Calculated properties

With r2SCAN+SOC, we obtain for holes in ZrSe2S in P21/m (remark: The undoped crystal's own electrons and holes change the coefficient by 10 μV/K or more up to 10¹⁸ per cm³ at 600 K and up to 10¹⁹ at 900 K, and the second set's often at heavier doping and lower temperature too. Those values, of which some even have their sign reversed, hang on the gap, and on giving electrons and holes the same relaxation time. r2SCAN usually makes a gap too narrow. HSE06 gives these bands a gap of 1.25 eV) a 600 K Seebeck coefficient when doped to 1e+18 carriers per cubic centimeter of 579 μV/K, a 600 K Seebeck coefficient when doped to 1e+19 carriers per cubic centimeter of 537 μV/K, a 600 K Seebeck coefficient when doped to 1e+20 carriers per cubic centimeter of 342 μV/K and a 600 K Seebeck coefficient when doped to 1e+21 carriers per cubic centimeter of 153 μV/K. With HSE06+SOC, we obtain for electrons in CuZn2AlS4 in I-42m a 600 K Seebeck coefficient when doped to 1e+18 carriers per cubic centimeter of -392 μV/K, a 600 K Seebeck coefficient when doped to 1e+19 carriers per cubic centimeter of -203 μV/K and a 600 K Seebeck coefficient when doped to 1e+20 carriers per cubic centimeter of -68 μV/K. With HSE06+SOC, we obtain for electrons in CuAlTeSe in Cc a 600 K Seebeck coefficient when doped to 1e+18 carriers per cubic centimeter of -353 μV/K, a 600 K Seebeck coefficient when doped to 1e+19 carriers per cubic centimeter of -176 μV/K and a 600 K Seebeck coefficient when doped to 1e+20 carriers per cubic centimeter of -116 μV/K. Calculations on electrons in Mg3Te2Se in Cc with r2SCAN+SOC yield a 600 K Seebeck coefficient when doped to 1e+18 carriers per cubic centimeter of -414 μV/K, a 600 K Seebeck coefficient when doped to 1e+19 carriers per cubic centimeter of -234 μV/K and a 600 K Seebeck coefficient when doped to 1e+20 carriers per cubic centimeter of -141 μV/K. With r2SCAN+SOC, we obtain for holes in BeBr2 in Ibam a 600 K Seebeck coefficient when doped to 1e+18 carriers per cubic centimeter of 791 μV/K, a 600 K Seebeck coefficient when doped to 1e+19 carriers per cubic centimeter of 592 μV/K, a 600 K Seebeck coefficient when doped to 1e+20 carriers per cubic centimeter of 394 μV/K and a 600 K Seebeck coefficient when doped to 1e+21 carriers per cubic centimeter of 198 μV/K. With r2SCAN+SOC, we obtain for valence-band holes in CsAuS in Cmcm a 600 K Seebeck coefficient when doped to 1e+18 carriers per cubic centimeter of 646 μV/K, a 600 K Seebeck coefficient when doped to 1e+19 carriers per cubic centimeter of 449 μV/K, a 600 K Seebeck coefficient when doped to 1e+20 carriers per cubic centimeter of 259 μV/K and a 600 K Seebeck coefficient when doped to 1e+21 carriers per cubic centimeter of 112 μV/K. With r2SCAN+SOC, we obtain for electrons in BaTeO4 in P21/c a 600 K Seebeck coefficient when doped to 1e+18 carriers per cubic centimeter of -517 μV/K, a 600 K Seebeck coefficient when doped to 1e+19 carriers per cubic centimeter of -321 μV/K, a 600 K Seebeck coefficient when doped to 1e+20 carriers per cubic centimeter of -142 μV/K and a 600 K Seebeck coefficient when doped to 1e+21 carriers per cubic centimeter of -37 μV/K. Calculations on valence-band holes in orthorhombic perovskite sodium magnesium hydride with HSE06+SOC yield a 600 K Seebeck coefficient when doped to 1e+18 carriers per cubic centimeter of 640 μV/K, a 600 K Seebeck coefficient when doped to 1e+19 carriers per cubic centimeter of 443 μV/K, a 600 K Seebeck coefficient when doped to 1e+20 carriers per cubic centimeter of 256 μV/K and a 600 K Seebeck coefficient when doped to 1e+21 carriers per cubic centimeter of 134 μV/K.